Relaxed structures from a DFT study of these cases:
- P on Si's site with added H near the interface of SiO2 on Si(001)
- P on Si's site near the interface of SiO2 on Si(001)

They can include metastable forms and reference structures, such as a clean host or a free molecule. Learned potentials proposed many of the starting structures, and made any amorphous part.

A periodic cell (H7O86PSi165, charge +1, net moment 1 μB), relaxed in r2SCAN:
259
Lattice="12.1738 0 0 0 12.1738 0 -0.3008 0.1299 29.8115" pbc="T T T"
O 0.976 8.321 0.003
O 5.979 6.067 0.106
Si 9.367 11.244 0.104
O 3.818 1.377 0.218
Si 2.471 8.946 0.399
Si 2.265 0.917 0.534
O 10.42 10.079 0.478
Si 4.489 5.548 0.632
Si 11.736 7.67 0.625
Si 7.122 10.56 0.626
Si 5.296 1.917 0.693
Si 11.915 3.902 0.725
Si 7.469 6.614 0.665
Si 9.567 3.277 0.885
O 9.891 0.293 1.014
Si 2.326 10.975 1.681
Si 3.527 7.336 1.822
Si 6.119 0.074 1.92
Si 1.121 2.428 1.944
Si 7.213 8.584 1.932
Si 10.913 9.422 1.919
Si 8.422 4.96 2.027
Si 12.11 5.862 1.977
Si 4.826 3.731 2.065
Si 9.669 1.388 2.211
Si 4.177 11.558 3.144
Si 5.336 8.003 3.239
Si 0.518 10.405 3.166
Si 2.923 3.134 3.31
Si 1.771 6.635 3.253
Si 9.049 9.087 3.333
Si 7.812 0.68 3.427
Si 11.588 1.775 3.444
Si 6.651 4.279 3.4
Si 10.254 5.549 3.379
Si 1.127 8.534 4.548
Si 3.541 1.217 4.564
Si 6.004 6.17 4.639
Si 4.76 9.802 4.621
Si 10.881 3.672 4.686
Si 2.373 4.914 4.715
Si 8.447 10.957 4.67
Si -0.046 12.102 4.72
Si 7.207 2.474 4.775
Si 9.66 7.333 4.76
Si 1.771 0.602 6.026
Si 5.337 1.824 6.01
Si 0.525 4.302 6.035
Si 4.208 5.53 6.03
Si 11.522 7.951 6.034
Si 2.937 9.16 5.961
Si 6.601 10.359 6.009
Si 10.27 11.546 6.049
Si 9.065 3.066 6.065
Si 7.812 6.729 6.062
Si 9.649 1.223 7.391
Si 1.14 2.466 7.372
Si 4.785 3.671 7.361
Si 8.427 4.883 7.413
Si -0.052 6.108 7.411
Si 3.582 7.365 7.36
Si 7.213 8.55 7.412
Si 10.883 9.745 7.424
Si 2.359 10.959 7.383
Si 5.982 12.184 7.371
Si 7.818 0.612 8.731
Si 11.48 1.835 8.739
Si 2.978 3.053 8.724
Si 1.785 6.734 8.738
Si 4.175 11.561 8.746
Si 6.593 4.267 8.755
Si 10.27 5.489 8.765
Si 5.392 7.937 8.765
Si 9.055 9.115 8.775
Si 0.532 10.389 8.76
Si -0.075 0.05 10.136
Si 3.575 1.236 10.089
Si 7.227 2.445 10.093
P 10.841 3.637 10.086
Si 2.434 4.892 10.063
Si 5.98 6.089 10.129
Si 1.124 8.541 10.105
Si 4.788 9.759 10.119
Si 8.438 10.975 10.104
Si 9.646 7.279 10.169
H 0.133 5.713 10.474
Si 0.498 4.412 11.359
Si 2.947 9.147 11.448
Si 1.751 0.681 11.48
Si 5.396 1.846 11.454
Si 9.045 3.086 11.466
Si 4.173 5.494 11.542
Si 7.8 6.682 11.517
Si 11.477 7.94 11.49
Si 6.608 10.393 11.467
Si 10.252 11.625 11.46
Si 9.691 1.295 12.825
Si 7.182 8.553 12.801
Si 10.824 9.782 12.783
Si 2.331 10.974 12.776
Si 5.997 12.223 12.833
Si 1.17 2.513 12.872
Si 4.81 3.637 12.858
Si 8.452 4.876 12.918
Si -0.066 6.141 12.887
Si 3.527 7.356 12.864
Si 8.983 9.206 14.131
Si 0.498 10.336 14.095
Si 4.14 11.559 14.139
Si 7.825 0.763 14.163
Si 11.494 1.928 14.213
Si 10.333 5.511 14.235
Si 5.368 7.982 14.18
Si 3.039 3.029 14.283
Si 6.584 4.22 14.285
Si 1.752 6.696 14.283
Si 8.37 11.081 15.44
Si -0.094 12.171 15.415
Si 5.98 6.165 15.497
Si 9.709 7.42 15.461
Si 3.585 1.11 15.628
Si 2.514 4.891 15.629
Si 1.048 8.559 15.569
Si 4.772 9.79 15.563
Si 10.921 3.712 15.668
Si 7.151 2.395 15.763
Si 7.937 6.596 16.676
Si 10.282 11.46 16.725
Si 1.772 0.12 16.817
Si 2.828 9.365 16.833
Si 6.442 10.94 16.787
Si 8.886 3.554 16.915
Si 11.251 8.477 16.904
Si 5.532 1.059 17.008
Si 0.685 4.335 16.953
Si 4.318 5.575 17.038
O 8.288 5.066 17.139
O 10.745 9.981 17.256
O 2.317 10.835 17.329
O 0.4 5.803 17.597
H 4.811 4.349 17.735
H 10.041 0.178 17.889
O 7.835 7.622 17.935
O 1.252 0.789 18.203
O 1.038 3.373 18.221
O 3.055 8.424 18.168
O 6.903 10.17 18.173
O 9.23 3.107 18.45
O 11.342 7.858 18.41
Si 4.14 7.313 18.671
Si 7.026 8.691 18.833
Si 11.713 6.355 18.852
O 10.377 5.47 18.98
O 5.524 8.108 18.965
Si 1.582 2.107 19.067
Si 4.606 1.355 19.217
O 3.195 2.199 19.24
Si 9.678 4.159 19.615
O 4.328 12.025 19.8
O 3.715 6.724 20.142
O 5.624 2.147 20.194
O 0.428 6.334 20.178
O 7.827 8.828 20.221
O 8.408 4.657 20.448
O 0.793 1.983 20.471
O 10.779 3.431 20.506
H 2.138 11.008 20.582
O 6.069 5.731 20.796
O 10.59 0.884 21.137
O 8.003 1.485 21.07
H 2.41 7.975 21.115
O 8.715 11.157 21.128
Si 3.465 11.394 21.053
Si 11.54 2.204 21.203
Si 4.705 6.362 21.402
Si 6.555 2.04 21.516
Si 7.268 4.938 21.534
Si 8.123 9.712 21.548
Si 9.109 0.454 21.65
Si 0.541 6.939 21.672
O 4.214 10.105 21.679
O 1.717 8.038 21.78
O 6.728 3.528 22.125
O 11.317 7.641 22.054
O 3.349 0.361 22.197
O 5.067 7.71 22.203
O 4.002 5.248 22.33
O 6.725 9.834 22.336
O 9.203 9.042 22.522
O 5.865 1.078 22.632
O 0.78 5.666 22.641
Si 5.237 9.268 22.598
O 11.773 2.652 22.737
O 7.772 5.854 22.771
Si 4.339 1.14 23.206
O 3.902 2.688 23.165
O 9.963 4.574 23.203
Si 10.396 8.237 23.226
O 9.02 0.55 23.265
Si 3.875 4.233 23.587
Si 10.993 3.517 23.864
Si 8.952 5.656 23.863
O 9.739 7.041 24.11
Si 1.075 5.304 24.181
O 11.297 9.147 24.224
O 4.975 9.432 24.196
O 2.454 4.495 24.296
O 11.29 0.238 24.46
Si 9.841 0.939 24.593
O 4.246 0.452 24.676
O -0.098 4.331 24.746
O 5.044 4.509 24.681
O 10.09 2.526 24.763
O 1.144 6.669 25.027
O 1.695 11.996 24.957
O 4.803 7.05 25.131
O 8.382 5.111 25.264
Si 5.432 8.504 25.45
O 7.06 8.487 25.597
Si 0.218 12.158 25.601
Si 11.181 9.378 25.833
Si 3.086 12.276 25.753
O 9.052 0.442 25.89
Si 4.944 5.618 25.858
O 9.587 9.427 26.089
O -0.244 10.752 26.3
Si 1.117 7.376 26.476
O 2.26 8.522 26.505
O 0.311 1.318 26.562
O 11.863 8.135 26.639
Si 8.072 9.258 26.609
O 2.91 1.394 26.726
Si 7.745 5.067 26.739
O 3.311 11.006 26.724
O 3.674 5.251 26.768
O 6.277 5.74 26.754
O 7.45 10.742 26.816
O 4.821 8.972 26.88
O 7.456 3.543 27.178
Si 3.325 9.48 27.25
Si 8.272 12.087 27.177
Si 1.556 1.927 27.449
O 1.746 3.547 27.616
O 1.38 6.207 27.59
O 7.262 1.023 27.761
Si 2.472 5.005 27.807
O 8.732 5.861 27.759
O 8.173 8.463 28.014
Si 7.282 2.507 28.395
O 9.323 11.723 28.354
Si 8.742 7.144 28.779
O 3.025 9.387 28.844
O 1.273 1.208 28.88
H -0.154 4.271 29.13
O 5.892 2.61 29.241
H 6.028 10.466 29.2
O 8.559 2.785 29.344
O 3.155 5.153 29.276
O 10.271 7.412 29.32

A periodic cell (H7O86PSi165, charge +1, net moment 1 μB), relaxed in r2SCAN:
259
Lattice="12.1738 0 0 0 12.1738 0 -0.3008 0.1299 29.8115" pbc="T T T"
O 0.976 8.325 0
O 5.979 6.07 0.101
Si 9.368 11.248 0.101
O 3.819 1.389 0.213
Si 2.471 8.949 0.396
Si 2.268 0.925 0.529
O 10.421 10.082 0.468
Si 4.49 5.552 0.63
Si 11.736 7.674 0.622
Si 7.122 10.564 0.615
Si 5.298 1.923 0.692
Si 11.913 3.908 0.723
Si 7.469 6.617 0.662
Si 9.566 3.28 0.884
O 9.886 0.291 1.021
Si 2.33 10.984 1.67
Si 3.526 7.338 1.82
Si 6.124 0.076 1.912
Si 1.121 2.434 1.941
Si 7.208 8.59 1.924
Si 10.912 9.429 1.911
Si 8.419 4.964 2.027
Si 12.109 5.867 1.976
Si 4.827 3.738 2.066
Si 9.666 1.393 2.212
Si 0.519 10.421 3.146
Si 4.185 11.556 3.131
Si 5.333 8.008 3.237
Si 2.923 3.141 3.308
Si 1.77 6.64 3.253
Si 9.043 9.097 3.322
Si 7.808 0.689 3.428
Si 11.587 1.783 3.442
Si 6.649 4.285 3.404
Si 10.252 5.557 3.376
Si 3.563 1.217 4.541
Si 1.136 8.558 4.524
Si 5.997 6.177 4.64
Si 4.758 9.803 4.623
Si 10.881 3.681 4.682
Si 2.368 4.917 4.72
Si 9.655 7.346 4.749
Si 8.445 10.965 4.666
Si -0.043 12.108 4.711
Si 7.203 2.481 4.782
Si 1.802 0.591 5.988
Si 5.332 1.833 6.018
Si 0.516 4.305 6.044
Si 4.203 5.529 6.038
Si 11.527 7.996 5.992
Si 2.934 9.155 5.968
Si 6.599 10.369 6.008
Si 10.269 11.56 6.045
Si 9.067 3.075 6.065
Si 7.807 6.742 6.057
Si 1.167 2.43 7.332
Si 9.64 1.23 7.394
Si 4.766 3.673 7.378
Si 8.401 4.886 7.407
Si -0.072 6.168 7.361
Si 3.565 7.352 7.376
Si 7.2 8.559 7.409
Si 10.878 9.759 7.416
Si 2.363 10.964 7.376
Si 5.98 12.191 7.376
Si 7.811 0.626 8.74
Si 11.519 1.779 8.689
Si 2.95 3.074 8.747
Si 10.234 5.591 8.7
Si 4.171 11.57 8.749
Si 6.582 4.271 8.764
Si 1.746 6.734 8.754
Si 5.384 7.941 8.769
Si 9.043 9.137 8.767
Si 0.531 10.399 8.751
H 0.226 4.196 8.984
P 11.276 3.812 9.828
Si 3.569 1.246 10.094
Si 7.236 2.459 10.107
Si 2.413 4.916 10.127
Si 5.995 6.101 10.135
Si 1.127 8.56 10.098
Si 4.785 9.767 10.122
Si 8.434 10.987 10.107
Si -0.074 12.215 10.147
Si 9.628 7.311 10.169
Si 1.758 0.658 11.492
Si 5.393 1.848 11.46
Si 9.014 3.097 11.509
Si 0.643 4.303 11.541
Si 4.196 5.509 11.541
Si 7.805 6.686 11.527
Si 11.485 7.937 11.465
Si 2.951 9.14 11.453
Si 6.608 10.395 11.47
Si 10.252 11.618 11.469
Si 9.697 1.298 12.827
Si -0.06 6.117 12.835
Si 7.18 8.555 12.807
Si 10.829 9.766 12.788
Si 2.335 10.959 12.784
Si 6 12.225 12.836
Si 1.182 2.46 12.92
Si 4.812 3.641 12.861
Si 8.441 4.878 12.935
Si 3.532 7.354 12.869
Si 8.986 9.198 14.138
Si 0.5 10.325 14.106
Si 4.143 11.554 14.146
Si 7.827 0.757 14.169
Si 11.491 1.902 14.241
Si 10.343 5.511 14.216
Si 5.369 7.983 14.189
Si 3.055 3.017 14.303
Si 6.57 4.226 14.304
Si 1.738 6.692 14.264
Si 8.372 11.073 15.447
Si -0.102 12.151 15.438
Si 5.972 6.169 15.514
Si 9.714 7.406 15.46
Si 3.593 1.101 15.643
Si 2.507 4.892 15.621
Si 1.047 8.544 15.574
Si 4.774 9.788 15.571
Si 10.924 3.715 15.662
Si 7.154 2.394 15.764
Si 7.939 6.592 16.679
Si 10.277 11.442 16.744
Si 1.774 0.108 16.827
Si 2.827 9.354 16.838
Si 6.443 10.934 16.795
Si 8.89 3.553 16.913
Si 11.248 8.463 16.911
Si 5.54 1.054 17.017
Si 0.686 4.329 16.95
Si 4.304 5.575 17.042
O 8.287 5.062 17.146
O 10.729 9.96 17.271
O 2.314 10.822 17.335
O 0.408 5.793 17.604
H 4.793 4.343 17.732
H 10.031 0.157 17.91
O 7.846 7.624 17.935
O 1.262 0.776 18.217
O 1.042 3.359 18.212
O 3.058 8.421 18.177
O 6.902 10.164 18.182
O 9.237 3.1 18.446
O 11.347 7.846 18.416
Si 4.14 7.307 18.679
Si 7.029 8.683 18.837
Si 11.718 6.345 18.857
O 10.381 5.461 18.982
O 5.531 8.093 18.966
Si 1.588 2.101 19.069
Si 4.611 1.355 19.222
O 3.2 2.199 19.244
Si 9.679 4.151 19.614
O 4.332 12.025 19.804
O 5.627 2.148 20.201
O 0.431 6.323 20.185
O 3.716 6.722 20.152
O 7.829 8.82 20.226
O 8.406 4.65 20.442
O 0.797 1.985 20.473
O 10.776 3.424 20.511
H 2.14 11.01 20.584
O 6.069 5.724 20.8
O 10.596 0.878 21.139
O 8.008 1.481 21.069
H 2.417 7.964 21.12
O 8.719 11.153 21.124
Si 3.468 11.392 21.055
Si 11.543 2.201 21.205
Si 4.709 6.359 21.409
Si 6.562 2.037 21.52
Si 7.272 4.934 21.535
Si 8.127 9.709 21.548
Si 9.113 0.449 21.648
Si 0.545 6.934 21.676
O 4.217 10.1 21.677
O 1.721 8.033 21.781
O 6.737 3.525 22.132
O 11.322 7.639 22.057
O 3.356 0.357 22.202
O 5.076 7.707 22.207
O 4.005 5.248 22.339
O 6.729 9.835 22.337
O 9.207 9.042 22.523
O 5.872 1.075 22.637
O 0.784 5.662 22.647
Si 5.242 9.267 22.598
O 11.778 2.65 22.739
O 7.779 5.854 22.767
Si 4.346 1.138 23.21
O 3.908 2.687 23.169
O 9.969 4.576 23.203
Si 10.4 8.237 23.228
O 9.023 0.544 23.262
Si 3.878 4.23 23.593
Si 10.996 3.515 23.865
Si 8.957 5.657 23.862
O 9.743 7.042 24.113
Si 1.077 5.3 24.186
O 11.3 9.148 24.225
O 4.978 9.434 24.196
O 2.456 4.49 24.302
O 11.291 0.237 24.46
Si 9.842 0.938 24.59
O 4.251 0.451 24.68
O 5.046 4.508 24.688
O 10.089 2.525 24.759
O -0.096 4.327 24.751
O 1.145 6.666 25.031
O 1.698 11.998 24.957
O 4.808 7.051 25.129
O 8.384 5.112 25.262
Si 5.436 8.506 25.448
O 7.064 8.491 25.596
Si 0.22 12.161 25.601
Si 11.184 9.381 25.834
Si 3.088 12.277 25.755
O 9.05 0.444 25.887
Si 4.947 5.62 25.861
O 9.59 9.431 26.091
O -0.241 10.755 26.301
Si 1.119 7.378 26.478
O 2.262 8.524 26.502
O 0.313 1.323 26.558
O 11.865 8.138 26.64
Si 8.075 9.261 26.609
O 2.912 1.398 26.725
Si 7.747 5.07 26.738
O 3.312 11.008 26.727
O 3.675 5.26 26.771
O 6.28 5.743 26.756
O 7.452 10.744 26.819
O 4.823 8.974 26.878
O 7.459 3.545 27.177
Si 3.328 9.481 27.248
Si 8.271 12.092 27.176
Si 1.557 1.932 27.445
O 1.748 3.552 27.612
O 1.381 6.212 27.595
O 7.26 1.026 27.759
Si 2.473 5.009 27.808
O 8.735 5.862 27.758
O 8.174 8.465 28.013
Si 7.283 2.51 28.393
O 9.325 11.736 28.353
Si 8.743 7.146 28.778
O 3.028 9.384 28.842
O 1.272 1.216 28.877
H -0.157 4.278 29.128
O 5.894 2.617 29.24
H 6.027 10.476 29.189
O 8.56 2.786 29.343
O 3.156 5.152 29.277
O 10.272 7.413 29.317

A periodic cell (H7O86PSi165, charge +1, net moment 1 μB), relaxed in r2SCAN:
259
Lattice="12.1738 0 0 0 12.1738 0 -0.3008 0.1299 29.8115" pbc="T T T"
O 0.977 8.326 0.005
O 5.979 6.074 0.104
Si 9.365 11.24 0.105
O 3.823 1.376 0.22
Si 2.473 8.951 0.399
Si 2.269 0.919 0.535
O 10.423 10.083 0.491
Si 4.49 5.551 0.632
Si 11.737 7.674 0.626
Si 7.124 10.556 0.632
Si 5.302 1.916 0.693
Si 11.916 3.905 0.728
Si 7.469 6.618 0.665
Si 9.567 3.281 0.889
O 9.876 0.301 1.003
Si 2.328 10.977 1.685
Si 3.532 7.343 1.819
Si 6.122 0.073 1.923
Si 1.122 2.43 1.944
Si 7.219 8.583 1.943
Si 10.916 9.422 1.929
Si 8.418 4.965 2.027
Si 12.112 5.866 1.977
Si 4.832 3.733 2.064
Si 9.665 1.387 2.21
Si 4.179 11.561 3.146
Si 1.776 6.645 3.247
Si 5.336 8.007 3.244
Si 0.519 10.408 3.171
Si 2.929 3.134 3.305
Si 9.055 9.089 3.348
Si 7.812 0.682 3.434
Si 11.588 1.768 3.438
Si 6.65 4.283 3.407
Si 10.25 5.556 3.373
Si 3.544 1.22 4.565
Si 6.001 6.174 4.646
Si 1.132 8.536 4.554
Si 4.76 9.806 4.626
Si 10.863 3.67 4.662
Si 2.385 4.924 4.698
Si 8.45 10.963 4.682
Si -0.043 12.104 4.725
Si 7.203 2.477 4.783
Si 9.666 7.327 4.774
Si 1.777 0.601 6.027
Si 5.331 1.832 6.019
Si 0.529 4.277 5.974
Si 4.206 5.53 6.041
Si 11.532 7.952 6.038
Si 2.939 9.162 5.969
Si 6.598 10.367 6.015
Si 9.064 3.067 6.07
Si 7.809 6.734 6.07
Si 10.276 11.553 6.059
Si 9.658 1.236 7.409
Si 1.143 2.472 7.354
Si 4.77 3.673 7.378
Si 8.403 4.88 7.419
Si 3.588 7.371 7.369
Si 7.208 8.558 7.415
Si 10.889 9.742 7.432
Si 2.364 10.965 7.385
Si 5.982 12.193 7.378
Si -0.028 5.999 7.499
H 0.42 4.713 8.4
Si 7.817 0.627 8.738
Si 2.949 3.094 8.736
Si 11.487 1.887 8.75
Si 6.578 4.271 8.767
Si 10.214 5.518 8.785
Si 1.795 6.795 8.775
Si 5.393 7.946 8.777
Si 9.045 9.137 8.774
Si 0.527 10.428 8.759
Si 4.172 11.581 8.754
Si -0.078 0.084 10.138
Si 3.567 1.263 10.091
Si 7.237 2.459 10.105
P 10.87 3.701 10.122
Si 2.365 4.925 10.101
Si 5.966 6.093 10.142
Si 1.118 8.596 10.113
Si 4.784 9.774 10.124
Si 8.435 10.991 10.11
Si 9.615 7.31 10.175
Si 1.758 0.669 11.489
Si 5.398 1.855 11.458
Si 9.062 3.1 11.479
Si 0.55 4.293 11.464
Si 4.153 5.491 11.544
Si 7.786 6.685 11.529
Si 11.474 7.941 11.467
Si 2.952 9.151 11.461
Si 6.607 10.399 11.473
Si 10.256 11.627 11.463
Si 5.993 0.055 12.836
Si 9.693 1.295 12.833
Si -0.058 6.112 12.816
Si 7.176 8.558 12.809
Si 10.827 9.774 12.784
Si 2.333 10.971 12.786
Si 1.17 2.485 12.889
Si 4.808 3.641 12.864
Si 8.45 4.88 12.928
Si 3.527 7.353 12.867
Si 8.984 9.205 14.134
Si 0.498 10.33 14.102
Si 4.141 11.56 14.148
Si 7.824 0.763 14.166
Si 11.495 1.91 14.23
Si 10.349 5.518 14.209
Si 5.364 7.984 14.186
Si 3.042 3.022 14.291
Si 6.581 4.223 14.291
Si 1.732 6.69 14.254
Si 8.368 11.08 15.443
Si -0.102 12.158 15.433
Si 5.979 6.167 15.502
Si 9.715 7.411 15.453
Si 3.583 1.107 15.639
Si 2.505 4.895 15.615
Si 1.043 8.543 15.565
Si 4.771 9.79 15.568
Si 10.923 3.719 15.655
Si 7.152 2.396 15.766
Si 7.942 6.595 16.671
Si 10.276 11.447 16.738
Si 1.771 0.107 16.824
Si 2.825 9.351 16.831
Si 6.44 10.938 16.791
Si 8.891 3.556 16.909
Si 0.685 4.329 16.946
Si 11.249 8.467 16.905
Si 5.534 1.059 17.012
Si 4.309 5.572 17.03
O 8.291 5.066 17.141
O 10.731 9.965 17.262
O 2.308 10.818 17.328
O 0.406 5.792 17.603
H 4.793 4.34 17.723
H 10.03 0.161 17.905
O 7.847 7.631 17.925
O 1.261 0.772 18.217
O 1.04 3.356 18.206
O 3.058 8.416 18.168
O 6.899 10.168 18.178
O 9.239 3.105 18.442
O 11.348 7.849 18.41
Si 4.142 7.304 18.669
Si 7.029 8.686 18.83
Si 11.717 6.348 18.854
O 10.379 5.467 18.985
O 5.532 8.092 18.958
Si 1.585 2.1 19.066
Si 4.608 1.355 19.22
O 3.198 2.199 19.242
Si 9.678 4.154 19.613
O 4.33 12.025 19.803
O 3.717 6.719 20.142
O 5.626 2.147 20.198
O 0.43 6.327 20.181
O 7.828 8.822 20.22
O 8.404 4.65 20.443
O 0.794 1.986 20.47
O 10.775 3.426 20.509
H 2.139 11.009 20.584
O 6.069 5.725 20.799
O 10.594 0.879 21.14
O 8.006 1.482 21.072
H 2.412 7.965 21.11
O 8.717 11.154 21.125
Si 3.466 11.393 21.054
Si 11.541 2.202 21.203
Si 4.706 6.359 21.403
Si 6.559 2.037 21.519
Si 7.27 4.934 21.534
Si 8.125 9.708 21.545
Si 9.111 0.449 21.65
Si 0.545 6.933 21.674
O 4.215 10.103 21.68
O 1.727 8.026 21.783
O 6.733 3.525 22.13
O 11.323 7.642 22.055
O 3.351 0.359 22.2
O 5.069 7.707 22.203
O 4.002 5.247 22.334
O 6.727 9.831 22.335
O 9.206 9.04 22.519
O 5.868 1.075 22.634
O 0.779 5.662 22.646
Si 5.239 9.266 22.597
O 11.776 2.651 22.737
O 7.777 5.853 22.768
Si 4.342 1.138 23.207
O 3.905 2.687 23.166
O 9.967 4.574 23.204
Si 10.399 8.236 23.225
O 9.022 0.541 23.265
Si 3.876 4.231 23.589
Si 10.995 3.514 23.864
Si 8.956 5.656 23.862
O 9.743 7.041 24.11
Si 1.075 5.3 24.185
O 11.298 9.148 24.225
O 4.978 9.431 24.196
O 2.454 4.491 24.299
O 11.294 0.238 24.46
Si 9.844 0.936 24.591
O 4.249 0.451 24.678
O 5.044 4.507 24.684
O 10.088 2.523 24.76
O -0.097 4.326 24.75
O 1.145 6.665 25.031
O 1.697 11.996 24.959
O 4.804 7.048 25.132
O 8.384 5.113 25.264
Si 5.433 8.503 25.45
O 7.061 8.484 25.598
Si 0.22 12.158 25.602
Si 11.182 9.379 25.833
Si 3.088 12.277 25.754
O 9.059 0.439 25.891
Si 4.945 5.617 25.86
O 9.588 9.427 26.091
O -0.243 10.752 26.3
Si 1.118 7.376 26.478
O 2.261 8.522 26.506
O 0.313 1.318 26.564
O 11.864 8.135 26.639
Si 8.072 9.258 26.609
O 2.913 1.396 26.727
Si 7.747 5.069 26.739
O 3.313 11.007 26.725
O 3.675 5.252 26.771
O 6.278 5.738 26.756
O 7.449 10.742 26.813
O 4.821 8.972 26.88
O 7.461 3.544 27.179
Si 3.327 9.481 27.249
Si 8.276 12.083 27.177
Si 1.558 1.927 27.449
O 1.747 3.548 27.619
O 1.381 6.208 27.595
O 7.273 1.022 27.765
Si 2.473 5.006 27.809
O 8.732 5.864 27.761
O 8.173 8.467 28.016
Si 7.289 2.508 28.396
O 9.325 11.709 28.353
Si 8.742 7.148 28.78
O 3.025 9.391 28.844
O 1.277 1.208 28.881
H -0.155 4.273 29.132
O 5.898 2.608 29.24
H 6.028 10.454 29.209
O 8.563 2.792 29.346
O 3.155 5.153 29.279
O 10.271 7.418 29.322
